In-Ga-O in the amorphous phase (In:Ga at. ratio 1:5), O atom (bonded to 3 Ga; 2.44 Å from the defect) at an O vacancy holding two H (charge +2; as one H on metal and a hydroxyl; the missing O was bonded to 3 Ga; nearest metals Ga at 1.9 Å, Ga at 2.2 Å, Ga at 2.3 Å, In at 3.5 Å and Ga at 3.7 Å)
functional: r²SCAN
remark: not checked against measurements; a learned potential made the glass; without the cell's charged background, about 0.2 eV higher per unit of positive charge; with the core hole its sign may differ
initial-state O 1s binding-energy shift (relative to its element's mean in the defect-free film): 0.41 eV
initial-state O 1s binding-energy shift (relative to the same atom without the defect): 0.33 eV

a-In–Ga–Zn–O with cation ratio In:Ga:Zn = 1:1:4, O atom (bonded to 1 In, 1 Ga and 1 Zn; 3.64 Å from the defect) at interstitial H (charge +1; as a hydroxyl; nearest metals Zn at 2.4 Å, In at 2.5 Å, Zn at 2.5 Å, In at 2.6 Å and Zn at 2.7 Å)
functional: r²SCAN
remark: not checked against measurements; a learned potential made the glass; includes a lasting rearrangement of the glass; without the cell's charged background, about 0.2 eV higher per unit of positive charge; with the core hole its sign may differ
initial-state O 1s binding-energy shift (relative to its element's mean in the defect-free film): -0.32 eV
initial-state O 1s binding-energy shift (relative to the same atom without the defect): 0.04 eV

Ga-Zn-O in the amorphous phase (Ga:Zn at. ratio 2:1), O atom (bonded to 2 Ga and 1 Zn; 2.85 Å from the defect) at an O vacancy holding one H (charge -1; as H on metal; the missing O was bonded to 2 Ga and 2 Zn; nearest metals Ga at 1.6 Å, Ga at 2.1 Å, Zn at 2.4 Å, Zn at 3.3 Å and Zn at 3.4 Å)
functional: r²SCAN
remark: not checked against measurements; a learned potential made the glass; metals trap two of the electrons; includes a lasting rearrangement of the glass; without the cell's charged background, about 0.2 eV higher per unit of positive charge; with the core hole its sign may differ
initial-state O 1s binding-energy shift (relative to its element's mean in the defect-free film): -0.52 eV
initial-state O 1s binding-energy shift (relative to the same atom without the defect): -0.07 eV

In-Ga-O in the amorphous phase (In:Ga at. ratio 1:1), O atom (bonded to 3 In; 3.13 Å from the defect) at interstitial H (charge +1; as a hydroxyl; nearest metals Ga at 2.3 Å, Ga at 2.4 Å, Ga at 2.7 Å, Ga at 2.8 Å and In at 2.9 Å)
functional: r²SCAN
remark: not checked against measurements; a learned potential made the glass; without the cell's charged background, about 0.2 eV higher per unit of positive charge; with the core hole its sign may differ
initial-state O 1s binding-energy shift (relative to its element's mean in the defect-free film): -0.24 eV
initial-state O 1s binding-energy shift (relative to the same atom without the defect): 0.05 eV

a-In–Ga–Zn–O with cation ratio In:Ga:Zn = 2:3:1, O atom (bonded to 1 In, 2 Ga and 1 Zn; to 1 In and 3 Ga without the defect; 2.59 Å from the defect) at an O vacancy with one H 3.9 Å away (charge -1; as H on metal; the missing O was bonded to 1 In, 2 Ga and 1 Zn; the metals nearest to the vacant site are Zn at 1.5 Å, Ga at 1.8 Å, Ga at 2.1 Å, Zn at 2.6 Å and In at 3.6 Å)
functional: r²SCAN
remark: not checked against measurements; a learned potential made the glass; metals trap two of the electrons, and in HSE06 such forms are almost never as stable as charge +1; without the cell's charged background, about 0.2 eV higher per unit of positive charge; with the core hole its sign may differ
initial-state O 1s binding-energy shift (relative to its element's mean in the defect-free film): -0.32 eV
initial-state O 1s binding-energy shift (relative to the same atom without the defect): -0.06 eV

Ga-Zn-O in the amorphous phase (Ga:Zn at. ratio 1:5), O atom (bonded to 4 Zn; 3.73 Å from the defect) at an O vacancy holding one H (charge +1; as H on metal; the missing O was bonded to 4 Zn; nearest metals Zn at 1.8 Å, Zn at 1.9 Å, Zn at 2.6 Å, Zn at 2.7 Å and Zn at 3.1 Å)
functional: r²SCAN
remark: not checked against measurements; a learned potential made the glass; without the cell's charged background, about 0.2 eV higher per unit of positive charge; with the core hole its sign may differ
initial-state O 1s binding-energy shift (relative to its element's mean in the defect-free film): -0.77 eV
initial-state O 1s binding-energy shift (relative to the same atom without the defect): -0.21 eV

amorphous In-Ga-Zn oxide (In:Ga:Zn = 2:1:3), O atom (bonded to 1 Ga and 2 Zn; 2.90 Å from the defect) at interstitial H (charge -1; as a hydroxyl; nearest metals Ga at 2.3 Å, Zn at 2.6 Å, Ga at 2.6 Å, In at 2.8 Å and In at 2.8 Å)
functional: r²SCAN
remark: not checked against measurements; a learned potential made the glass; metals trap two of the electrons, and in HSE06 such forms are almost never as stable as charge +1; includes a lasting rearrangement of the glass; without the cell's charged background, about 0.2 eV higher per unit of positive charge; with the core hole its sign may differ
initial-state O 1s binding-energy shift (relative to its element's mean in the defect-free film): 0.13 eV
initial-state O 1s binding-energy shift (relative to the same atom without the defect): 0.07 eV

amorphous In-Ga oxide (In:Ga = 1:2), O atom (bonded to 3 Ga; 2.76 Å from the defect) at an O vacancy (charge 0; the missing O was bonded to 2 In and 1 Ga; nearest metals Ga at 1.5 Å, In at 1.8 Å, In at 2.3 Å, Ga at 3.4 Å and Ga at 3.4 Å)
functional: r²SCAN
remark: not checked against measurements; a learned potential made the glass; with the core hole its sign may differ
initial-state O 1s binding-energy shift (relative to its element's mean in the defect-free film): 0.62 eV
initial-state O 1s binding-energy shift (relative to the same atom without the defect): -0.03 eV

In-Ga-O in the amorphous phase (In:Ga at. ratio 2:1), O atom (bonded to 2 In and 1 Ga; 3.78 Å from the defect) at an O vacancy (charge 0; the missing O was bonded to 2 In and 2 Ga; nearest metals In at 1.8 Å, Ga at 1.8 Å, In at 2.1 Å, Ga at 2.3 Å and Ga at 3.7 Å)
functional: r²SCAN
remark: not checked against measurements; a learned potential made the glass; with the core hole its sign may differ
initial-state O 1s binding-energy shift (relative to its element's mean in the defect-free film): -0.35 eV
initial-state O 1s binding-energy shift (relative to the same atom without the defect): -0.23 eV

In-Zn-O in the amorphous phase (In:Zn at. ratio 1:2), O atom (bonded to 3 In; 3.34 Å from the defect) at an O vacancy holding two H (charge 0; as two H on metals; the missing O was bonded to 2 In and 2 Zn; nearest metals In at 2.1 Å, Zn at 2.2 Å, Zn at 2.4 Å, In at 2.8 Å and Zn at 3.0 Å)
functional: r²SCAN
remark: not checked against measurements; a learned potential made the glass; includes a lasting rearrangement of the glass; with the core hole its sign may differ
initial-state O 1s binding-energy shift (relative to its element's mean in the defect-free film): -0.39 eV
initial-state O 1s binding-energy shift (relative to the same atom without the defect): 0.11 eV

amorphous In-Ga-Zn oxide (In:Ga:Zn = 2:1:1), O atom (bonded to 3 In and 1 Zn; to 3 In without the defect; 3.55 Å from the defect) at interstitial H (charge -1; as a hydroxyl; nearest metals In at 2.4 Å, Ga at 2.5 Å, In at 2.8 Å, In at 2.8 Å and In at 3.2 Å)
functional: r²SCAN
remark: not checked against measurements; a learned potential made the glass; it may ionize in a larger cell; metals trap two of the electrons, and in HSE06 such forms are almost never as stable as charge +1; includes a lasting rearrangement of the glass; without the cell's charged background, about 0.2 eV higher per unit of positive charge; with the core hole its sign may differ
initial-state O 1s binding-energy shift (relative to its element's mean in the defect-free film): -0.06 eV
initial-state O 1s binding-energy shift (relative to the same atom without the defect): 0.38 eV

In-Zn-O in the amorphous phase (In:Zn at. ratio 2:1), O atom (bonded to 2 In and 2 Zn; 2.95 Å from the defect) at an O vacancy (charge +2; the missing O was bonded to 4 In and 1 Zn; nearest metals Zn at 2.3 Å, In at 2.4 Å, In at 2.4 Å, In at 2.5 Å and In at 2.8 Å)
functional: r²SCAN
remark: not checked against measurements; a learned potential made the glass; includes a lasting rearrangement of the glass; without the cell's charged background, about 0.2 eV higher per unit of positive charge; with the core hole its sign may differ
initial-state O 1s binding-energy shift (relative to its element's mean in the defect-free film): 0.65 eV
initial-state O 1s binding-energy shift (relative to the same atom without the defect): 0.51 eV

Ga-Zn-O in the amorphous phase (Ga:Zn at. ratio 5:1), O atom (bonded to 3 Ga; 3.12 Å from the defect) at an O vacancy with one H 2.8 Å away (charge -1; as H on metal; the missing O was bonded to 3 Ga; the metals nearest to the vacant site are Ga at 1.5 Å, Ga at 1.6 Å, Ga at 2.3 Å, Ga at 2.9 Å and Ga at 3.1 Å)
functional: r²SCAN
remark: not checked against measurements; a learned potential made the glass; metals trap two of the electrons; without the cell's charged background, about 0.2 eV higher per unit of positive charge; with the core hole its sign may differ
initial-state O 1s binding-energy shift (relative to its element's mean in the defect-free film): -0.84 eV
initial-state O 1s binding-energy shift (relative to the same atom without the defect): -0.13 eV

In-Zn-O in the amorphous phase (In:Zn at. ratio 1:5), O atom (bonded to 4 Zn; 3.06 Å from the defect) (the higher in shift of 2 such) at an O vacancy holding one H (charge -1; as H on metal; the missing O was bonded to 2 In and 2 Zn; nearest metals Zn at 1.8 Å, Zn at 2.0 Å, In at 2.3 Å, In at 2.7 Å and Zn at 3.4 Å)
functional: r²SCAN
remark: not checked against measurements; a learned potential made the glass; it may ionize in a larger cell; metals trap two of the electrons, and in HSE06 such forms are almost never as stable as charge +1; without the cell's charged background, about 0.2 eV higher per unit of positive charge; with the core hole its sign may differ
initial-state O 1s binding-energy shift (relative to its element's mean in the defect-free film): 0.17 eV
initial-state O 1s binding-energy shift (relative to the same atom without the defect): 0.07 eV

a-In–Ga–Zn–O with cation ratio In:Ga:Zn = 5:1:6, O atom (neighbours Zn at 2.03 Å (which has 4 O), In at 2.10 Å (5 O), In at 2.11 Å (6 O), In at 2.17 Å (6 O); 3.94 Å from the defect) at an O vacancy with one H 2.7 Å away (charge -1; as H on metal; the missing O was bonded to 1 In and 3 Zn; the metals nearest to the vacant site are Zn at 1.6 Å, Zn at 1.8 Å, In at 2.0 Å, Zn at 2.2 Å and Zn at 3.1 Å)
functional: r²SCAN
remark: not checked against measurements; a learned potential made the glass; it may ionize in a larger cell; metals trap two of the electrons, and in HSE06 such forms are almost never as stable as charge +1; without the cell's charged background, about 0.2 eV higher per unit of positive charge; with the core hole its sign may differ
initial-state O 1s binding-energy shift (relative to its element's mean in the defect-free film): -0.20 eV
initial-state O 1s binding-energy shift (relative to the same atom without the defect): -0.61 eV

Ga-Zn-O in the amorphous phase (Ga:Zn at. ratio 1:2), O atom (bonded to 1 Ga and 2 Zn; 2.71 Å from the defect) at an O vacancy holding one H (charge -1; as H on metal; the missing O was bonded to 4 Zn; nearest metals Zn at 1.8 Å, Zn at 1.8 Å, Zn at 2.0 Å, Zn at 2.2 Å and Ga at 3.1 Å)
functional: r²SCAN
remark: not checked against measurements; a learned potential made the glass; it may ionize in a larger cell; metals trap two of the electrons, and in HSE06 such forms are almost never as stable as charge +1; without the cell's charged background, about 0.2 eV higher per unit of positive charge; with the core hole its sign may differ
initial-state O 1s binding-energy shift (relative to its element's mean in the defect-free film): -0.22 eV
initial-state O 1s binding-energy shift (relative to the same atom without the defect): -0.25 eV

Ga2O3 in the amorphous phase, O atom (bonded to 2 Ga; to 3 Ga without the defect; 3.11 Å from the defect) at an O vacancy (charge +2; the missing O was bonded to 2 Ga; nearest metals Ga at 2.5 Å, Ga at 2.9 Å, Ga at 3.2 Å, Ga at 3.4 Å and Ga at 3.6 Å)
functional: r²SCAN
remark: not checked against measurements; a learned potential made the glass; includes a lasting rearrangement of the glass; without the cell's charged background, about 0.2 eV higher per unit of positive charge; with the core hole its sign may differ
initial-state O 1s binding-energy shift (relative to its element's mean in the defect-free film): -0.50 eV
initial-state O 1s binding-energy shift (relative to the same atom without the defect): -0.54 eV

a-In–Ga–Zn–O with cation ratio In:Ga:Zn = 3:2:1, O atom (bonded to 1 In, 1 Ga and 2 Zn; 3.82 Å from the defect) at interstitial H (charge -1; as a hydroxyl; nearest metals Ga at 2.5 Å, In at 2.7 Å, In at 2.9 Å, In at 2.9 Å and In at 3.0 Å)
functional: r²SCAN
remark: not checked against measurements; a learned potential made the glass; it may ionize in a larger cell; metals trap two of the electrons, and in HSE06 such forms are almost never as stable as charge +1; includes a lasting rearrangement of the glass; without the cell's charged background, about 0.2 eV higher per unit of positive charge; with the core hole its sign may differ
initial-state O 1s binding-energy shift (relative to its element's mean in the defect-free film): 0.06 eV
initial-state O 1s binding-energy shift (relative to the same atom without the defect): -0.15 eV

amorphous In-Zn oxide (In:Zn = 1:1), O atom (bonded to 2 In and 2 Zn; to 2 In and 3 Zn without the defect; 3.85 Å from the defect) at interstitial H (charge -1; as H on metal; nearest metals In at 1.8 Å, Zn at 2.6 Å, In at 3.1 Å, Zn at 3.1 Å and Zn at 3.1 Å)
functional: r²SCAN
remark: not checked against measurements; a learned potential made the glass; usually not the lowest form at this charge; without the cell's charged background, about 0.2 eV higher per unit of positive charge; with the core hole its sign may differ
initial-state O 1s binding-energy shift (relative to its element's mean in the defect-free film): 0.05 eV
initial-state O 1s binding-energy shift (relative to the same atom without the defect): 0.01 eV

a-In–Ga–Zn–O with cation ratio In:Ga:Zn = 1:2:1, O atom (bonded to 1 In and 2 Ga; 3.56 Å from the defect) at interstitial H (charge -1; as a hydroxyl; nearest metals Ga at 2.3 Å, Ga at 2.4 Å, In at 2.5 Å, Ga at 2.6 Å and In at 2.9 Å)
functional: r²SCAN
remark: not checked against measurements; a learned potential made the glass; metals trap two of the electrons, and in HSE06 such forms are almost never as stable as charge +1; includes a lasting rearrangement of the glass; without the cell's charged background, about 0.2 eV higher per unit of positive charge; with the core hole its sign may differ
initial-state O 1s binding-energy shift (relative to its element's mean in the defect-free film): 0.30 eV
initial-state O 1s binding-energy shift (relative to the same atom without the defect): -0.01 eV

a-In–Ga–Zn–O with cation ratio In:Ga:Zn = 10:1:1, O atom (bonded to 3 In; to 4 In without the defect; 2.92 Å from the defect) at interstitial H (charge +1; as a hydroxyl; nearest metals In at 2.8 Å, In at 2.9 Å, In at 2.9 Å, In at 3.0 Å and In at 3.0 Å)
functional: r²SCAN
remark: not checked against measurements; a learned potential made the glass; includes a lasting rearrangement of the glass; without the cell's charged background, about 0.2 eV higher per unit of positive charge; with the core hole its sign may differ
initial-state O 1s binding-energy shift (relative to its element's mean in the defect-free film): -0.31 eV
initial-state O 1s binding-energy shift (relative to the same atom without the defect): -0.38 eV

amorphous In-Ga-Zn oxide (In:Ga:Zn = 3:1:1), O atom (bonded to 2 In, 1 Ga and 1 Zn; 3.04 Å from the defect) at an O vacancy (charge 0; the missing O was bonded to 1 In and 2 Ga; nearest metals In at 1.4 Å, Ga at 1.8 Å, Ga at 2.3 Å, In at 3.5 Å and In at 3.5 Å)
functional: r²SCAN
remark: not checked against measurements; a learned potential made the glass; it may ionize in a larger cell; with the core hole its sign may differ
initial-state O 1s binding-energy shift (relative to its element's mean in the defect-free film): -0.39 eV
initial-state O 1s binding-energy shift (relative to the same atom without the defect): -0.01 eV

a-In–Ga–Zn–O with cation ratio In:Ga:Zn = 1:4:1, O atom (of a hydroxyl; neighbours Ga at 1.97 Å (which has 5 O), In at 2.15 Å (6 O), Zn at 2.21 Å (5 O); H at 0.997 Å; 1.0 Å from the defect) at interstitial H (charge +1; as a hydroxyl; nearest metals Zn at 2.5 Å, Ga at 2.6 Å, In at 2.6 Å, Ga at 2.8 Å and Ga at 2.8 Å)
functional: r²SCAN
remark: not checked against measurements; a learned potential made the glass; includes a lasting rearrangement of the glass; without the cell's charged background, about 0.2 eV higher per unit of positive charge; with the core hole its sign may differ
initial-state O 1s binding-energy shift (relative to its element's mean in the defect-free film): 0.70 eV
initial-state O 1s binding-energy shift (relative to the same atom without the defect): 1.18 eV

a-In–Ga–Zn–O with cation ratio In:Ga:Zn = 3:1:2, O atom (bonded to 3 In and 1 Zn; 3.54 Å from the defect) at an O vacancy with one H 2.0 Å away (charge -1; as H on metal; the missing O was bonded to 3 In; the metals nearest to the vacant site are In at 1.7 Å, In at 1.7 Å, In at 2.2 Å, Ga at 3.6 Å and Ga at 3.6 Å)
functional: r²SCAN
remark: not checked against measurements; a learned potential made the glass; metals trap two of the electrons, and in HSE06 such forms are almost never as stable as charge +1; without the cell's charged background, about 0.2 eV higher per unit of positive charge; with the core hole its sign may differ
initial-state O 1s binding-energy shift (relative to its element's mean in the defect-free film): -0.18 eV
initial-state O 1s binding-energy shift (relative to the same atom without the defect): -0.11 eV